DFT results

compound & space group & method & remark & result \\
\hline
V6CuCo & Pm-3 & GGA-PBEsol & doubtful: the average over energy may be far from the value at the Fermi level itself, and can even change the other way & D(E) averaged from about 0.2 eV below to about 0.2 eV above E_F 1.081 states/eV per atom \\
ZnSnSe3 & R-3 & r²SCAN & - & V/N 26 Å^3/atom \\